| Compound | Symmetry | System | Functional | Mean atomic volume [Å3/atom] |
|---|---|---|---|---|
| Al₄RhNi | Cmmm, orthorhombic | - | PET-OMat-S (machine-learned potential) | 13.9 |
| CuAu₇ | I4/mmm, tetragonal | - | HISS | 16.9 |
| CH₄N₂Se | P4̄2₁m, tetragonal | - | MACE-MPA-0+D3(BJ) (machine-learned potential) | 13.3 |
| CuZn₇O₈ | P4/mmm, tetragonal | ε_biax = +1% in the (110) plane | SevenNet-l3i5 (machine-learned potential) | 10.2 |
| RhBaO₆Br | P312, trigonal | - | MS2 | 14.5 |
| Mg₇CdS₆Se₂ | P3m1, trigonal | - | DFT-HSE06 | 23.9 |
| GaTlBi2 | Ama2 | - | DFT-PBEsol | 35.6 |
| BiPtBaO₆ | P312, trigonal | - | DFT-PBEsol | 16.3 |